First-principles data

Mo$_2$AlFeNa$_2$O$_{10}$ (space group P$\bar{1}$) by r2SCAN+U → enthalpy of formation -2.14 eV/atom
lanthanum monofluoride (space group I4/mmm) by r²SCAN → enthalpy of formation -2.80 eV/atom
ZrY$_2$N$_2$S$_2$ (space group P2/c) by r2SCAN+rVV10 → enthalpy of formation -2.16 eV/atom
InPt$_4$Y (space group Cmmm) by r²SCAN → enthalpy of formation -0.82 eV/atom